Calculated properties

At the DFT-PBEsol level, Zr_Sc (site 1 of 2) in N₇Sc₄Y₃ (C2/m, monoclinic) (1 in 12) shows an a of 10.88 angstrom, a b-axis length of 3.290 angstrom, a length of lattice vector c of 9.850 angstrom, an avg. dopant–NN distance (6 neighbors) of 2.260 angstrom and a relative change in volume per atom of -0.054 %.

At the DFT-PBE level, the (111) surface of vacancy-ordered double perovskite K2PtBr6 (Fm-3m) (12.2 Å film) shows an average nearest-neighbor distance ⟨dNN⟩ of 2.735 angstrom, a slab thickness between the outermost nuclei of 9.008 angstrom and a closest atom–atom distance of 2.501 angstrom.

According to DFT-PBE, neutral Al_As (next to 3 Al and 1 Ga) in AlAs₂Ga₂P (P3m1, trigonal) (24-atom cell) has a theoretical ε(lowest unoccupied) − ε(highest occupied) of 0.000 eV.

According to DFT (r2SCAN), N₆NbTa₅ (P6̄2m, hexagonal) has an electronic DOS in a window of about ±0.4 eV centered on the Fermi energy of 0.097 states/eV per atom.